Simulation summary

compound, case, theory, remark, thermodynamic transition level ε(+1/0) relative to the Si valence band maximum [eV]
interstitial H near the interface of nitrided SiO2 on Si(110), "9.4 Å into the Si from interface 1, bonded to 2 Si at charge +1, bonded to 1 Si at charge -1", TASK, one site in one model; a metastable level in HSE06; the same calculation in HSE06 missed its lab check, 0.68